DFT results

Compound & Space group & System & Theory & Remark & Result & measured \\
\hline
CdZnTe2 & R3m & +6.75% shear strain between [1-100] and [0001] & PBEsol on HSE06 bands+SOC & - & electron mobility at 300 K (mean over directions) 1043 cm²/(V s); hole mobility at 300 K (mean over directions) 155.6 cm²/(V s) & - \\
B1 aluminum nitride & - & - & PBEsol on HSE06 bands+SOC & - & electron mobility at 300 K (mean over directions) 812.8 cm²/(V s); electron mobility at 300 K (in the strained plane, on average) 812.8 cm²/(V s); electron mobility at 300 K (normal to the strained plane) 812.8 cm²/(V s); hole mobility at 300 K (mean over directions) 70.92 cm²/(V s); hole mobility at 300 K (in the strained plane, on average) 70.92 cm²/(V s); hole mobility at 300 K (normal to the strained plane) 70.92 cm²/(V s) & AlN (P63mc): electron mobility = 426 cm²/(V s); AlN (wurtzite, P63mc): hole mobility = 14 cm²/(V s) (300 K, intrinsic) \\
ordered MgS0.5Te0.5 & #156 & - & PBEsol on HSE06 bands+SOC & - & electron mobility at 300 K (mean over directions) 211.7 cm²/(V s); electron mobility at 300 K (in the basal plane) 207.3 cm²/(V s); electron mobility at 300 K (along c) 220.3 cm²/(V s); hole mobility at 300 K (mean over directions) 34.21 cm²/(V s); hole mobility at 300 K (in the basal plane) 50.65 cm²/(V s) & - \\
ordered AlP0.5Sb0.5 & #156 & at 4 GPa & PBEsol on HSE06 bands+SOC & - & electron mobility at 300 K (mean over directions) 422.9 cm²/(V s); electron mobility at 300 K (in the basal plane) 491.5 cm²/(V s); electron mobility at 300 K (along c) 285.8 cm²/(V s); hole mobility at 300 K (mean over directions) 594.2 cm²/(V s); hole mobility at 300 K (in the basal plane) 821.9 cm²/(V s); hole mobility at 300 K (along c) 139.0 cm²/(V s) & - \\
ScIn2N3 & P3m1 & -1% biaxial strain in the (0001) plane & PBEsol on HSE06 bands+SOC & - & electron mobility at 300 K (mean over directions) 1074 cm²/(V s); electron mobility at 300 K (in the strained plane, on average) 1155 cm²/(V s); electron mobility at 300 K (normal to the strained plane) 912.0 cm²/(V s); hole mobility at 300 K (mean over directions) 35.30 cm²/(V s); hole mobility at 300 K (in the strained plane, on average) 51.05 cm²/(V s); hole mobility at 300 K (normal to the strained plane) 3.806 cm²/(V s) & - \\
B4PAsSb2 & #121 & -1.5% biaxial strain in the (001) plane & PBEsol on HSE06 bands+SOC & doubtful & electron mobility at 300 K (mean over directions) 871.1 cm²/(V s); electron mobility at 300 K (in the strained plane, on average) 673.7 cm²/(V s); electron mobility at 300 K (normal to the strained plane) 1266 cm²/(V s); hole mobility at 300 K (mean over directions) 4573 cm²/(V s); hole mobility at 300 K (in the strained plane, on average) 4334 cm²/(V s); hole mobility at 300 K (normal to the strained plane) 5052 cm²/(V s) & - \\
half-Heusler TaPtGa & - & - & PBEsol on HSE06 bands+SOC & - & electron mobility at 300 K (mean over directions) 544.6 cm²/(V s); electron mobility at 300 K (along the stress) 544.6 cm²/(V s); electron mobility at 300 K (across the stress, on average) 544.6 cm²/(V s); hole mobility at 300 K (mean over directions) 224.8 cm²/(V s); hole mobility at 300 K (along the stress) 224.8 cm²/(V s); hole mobility at 300 K (across the stress, on average) 224.8 cm²/(V s) & - \\
rock-salt GaN & Fm-3m & +1% uniaxial strain along [001] & PBEsol on HSE06 bands+SOC & - & electron mobility at 300 K (mean over directions) 829.6 cm²/(V s); electron mobility at 300 K (along the stress) 962.9 cm²/(V s); electron mobility at 300 K (across the stress, on average) 763.0 cm²/(V s); hole mobility at 300 K (mean over directions) 81.52 cm²/(V s); hole mobility at 300 K (along the stress) 51.41 cm²/(V s); hole mobility at 300 K (across the stress, on average) 96.57 cm²/(V s) & unstrained GaN (hexagonal, P63mc): electron mobility = 0.12 m²/(V s), or 1200 cm²/(V s) (300 K); unstrained GaN (wurtzite, P63mc): hole mobility = 30 cm²/(V s) (highest value) \\